Calculated properties

crystal, system, method, remark, initial-state In 1s binding-energy shift (relative to its element's mean in the defect-free film) [eV], initial-state In 1s binding-energy shift (relative to the same atom without the defect) [eV]
non-crystalline InGaZnO4 formed by cooling at 270 kelvin per picosecond, "In atom (bonded to 6 O; 2.65 Å from the defect) at interstitial H (charge -1; as a hydroxyl; nearest metals Zn at 2.6 Å, In at 2.7 Å, In at 2.7 Å, In at 2.7 Å and In at 2.9 Å)", r2SCAN, "not checked against measurements; a learned potential made the glass; it may ionize in a larger cell; metals trap two of the electrons, and in HSE06 such forms are almost never as stable as charge +1; without the cell's charged background, about 0.2 eV higher per unit of positive charge; with the core hole its sign may differ", -0.14, 0.10